Formula  Space group  System  Theory  Result
Co2Pt2Cu (110)  Imm2, #44  8.5 Å slab  SOGGA  near-Fermi-level density of states (DOS, window half-width ≈ 0.2 eV) 1.023 states/eV per atom; spin polarization around the Fermi energy -59.35 %; maximum local spin moment 1.876 μ_B
InAl8 (100)  I4/mmm, #139  4.4 Å slab  HSE06 hybrid DFT  near-Fermi-level density of states (DOS, window half-width ≈ 0.2 eV) 0.481 states/eV per atom